Computed values

compound  symmetry  case  method  remark  magnetic moment per atom [μB per atom]
CoNi$_2$Cu  R$\bar{3}$m  -  PBEsol+SOC  -  0.7
RhNi7  Fm-3m  -  LDA  -  0.6
Sr$_2$CoZnO$_2$Se$_2$  P3m1  -1% uniaxial deformation along [11$\bar{2}$0]  LC-ωPBE  not the ground state  0.4
CeIrCoO$_6$  P312  -  GGA-PBEsol  -  0.2
K2CoF2Br2  C2/m  +2% biaxial strain in the (001) plane, other dimensions held  r²SCAN  -  0.4
BaIrF$_6$  R$\bar{3}$m  -  LDA+SOC  -  0.1
HfCo$_2$Au  P4/mmm  -  HSE  -  0.4
Ca2FeAgO6  R-3  -  r²SCAN  -  0.4